polar orthorhombic (Pca21) Hf0.5Zr0.5O2 with Ce on 6.25% of the cation sites (clamped to the polar phase's (111) plane at 0% biaxial strain, in its own lowest orientation, one quasi-random Hf15Zr15Ce2O64 cell) was studied in r2SCAN+rVV10, where its effective coordination number of Ce equals 6.7, its mean Ce bond length equals 2.264 Å, its effective coordination number of Hf equals 6.8, its mean Hf bond length equals 2.136 Å, its effective coordination number of Zr equals 6.7 and its mean Zr bond length equals 2.148 Å. Ce-doped t-ZrO2 (P42/nmc, 12.5% Ce on cation sites) (in-plane lattice fixed to the polar phase's (001) plane at 0% biaxial strain, most stable orientation of this phase, one Zr28Ce4O64 special quasirandom structure) was studied in r2SCAN+rVV10, where its effective coordination number of Ce equals 7.4, its mean Ce bond length equals 2.296 Å, its effective coordination number of Zr equals 6.4, its mean Zr bond length equals 2.154 Å, its effective coordination number of O equals 3.2 and its mean O bond length equals 2.169 Å. polar orthorhombic (Pca21) HfO2 with Ce on 3.12% of the cation sites (stress-free, one quasi-random Hf31CeO64 cell) was studied in r2SCAN+rVV10, where its effective coordination number of Ce equals 6.7, its mean Ce bond length equals 2.256 Å, its effective coordination number of Hf equals 6.8, its mean Hf bond length equals 2.133 Å, its effective coordination number of O equals 3.4 and its mean O bond length equals 2.134 Å. Ce-doped t-HfO2 (P42/nmc, 25% Ce on cation sites) (fully relaxed, single Hf24Ce8O64 SQS) was studied in r2SCAN+rVV10 (remark: the tetragonal cell is distorted, and is tetragonal only on average), where its effective coordination number of Ce equals 7.6, its mean Ce bond length equals 2.311 Å, its effective coordination number of Hf equals 6.4, its mean Hf bond length equals 2.134 Å, its effective coordination number of O equals 3.3 and its mean O bond length equals 2.172 Å. Within r2SCAN+rVV10, polar orthorhombic (Pca21) HfO2 with Ce on 9.38% of the cation sites (stress-free, one quasi-random Hf29Ce3O64 cell) is found to have an effective coordination number of Ce of 6.7, a mean Ce bond length of 2.264 Å, an effective coordination number of Hf of 6.8, a mean Hf bond length of 2.135 Å, an effective coordination number of O of 3.4 and a mean O bond length of 2.142 Å. antipolar orthorhombic (Pbca) ZrO2 with Ce on 6.25% of the cation sites (clamped to the polar phase's (111) plane at -2% biaxial strain, in its own lowest orientation, one quasi-random Zr30Ce2O64 cell) was studied in r2SCAN+rVV10, where its effective coordination number of Ce equals 6.8, its mean Ce bond length equals 2.249 Å, its effective coordination number of Zr equals 6.8, its mean Zr bond length equals 2.138 Å, its effective coordination number of O equals 3.4 and its mean O bond length equals 2.141 Å. tetragonal (P42/nmc) Hf0.5Zr0.5O2 with Ce on 12.5% of the cation sites (clamped to the polar phase's (111) plane at +2% biaxial strain, in its own lowest orientation, one quasi-random Hf14Zr14Ce4O64 cell) was studied in r2SCAN+rVV10 (remark: the tetragonal cell is distorted, and is tetragonal only on average), where its effective coordination number of Ce equals 7.3, its mean Ce bond length equals 2.300 Å, its effective coordination number of Hf equals 6.3, its mean Hf bond length equals 2.125 Å, its effective coordination number of Zr equals 6.6 and its mean Zr bond length equals 2.158 Å. Ce:Hf0.5Zr0.5O2 in the antipolar Pbca phase, 25 cation% Ce (fully relaxed, single Hf12Zr12Ce8O64 SQS) was studied in r2SCAN+rVV10, where its effective coordination number of Ce equals 6.8, its mean Ce bond length equals 2.276 Å, its effective coordination number of Hf equals 6.8, its mean Hf bond length equals 2.143 Å, its effective coordination number of Zr equals 6.8 and its mean Zr bond length equals 2.158 Å.